Simulation summary

According to PBE0-D3(BJ), the gas-phase reaction S(OiPr)2 → SH(OiPr) + Me2CO (remark: not checked against measurements) has a ΔH_rxn at 298 K of 8.2 kJ mol⁻¹ and a ΔS of reaction at T = 298 K and p = 1 bar of 198 J/(mol K).
At the PBE0-D3(BJ) level, the gas-phase reaction Rh(CH2CHCH2)(CO)2 → Rh(CH2CHCH2)(CO) + CO (remark: not checked against measurements) shows a ΔrH(298 K) of 199.0 kJ mol⁻¹ and a molar reaction entropy at 298 K, 1 bar of 156 J/(mol K).